Simulation summary

We ran GFN1-xTB (tight binding) on Ti₂C (titanium carbide) (R3̄m) (-1.5% biaxial strain in the (10-10) plane) and found that its energy relative to the unstrained cell is 6.096 meV/atom and its mean in-plane stress, positive in tension is -5.555 GPa.
We ran GGA-PBEsol on W₅Mo₂N₇ (tungsten molybdenum nitride) (P6̄m2) (+1% uniaxial strain along [0001]) and found that its volume is 10.1 Å³/atom.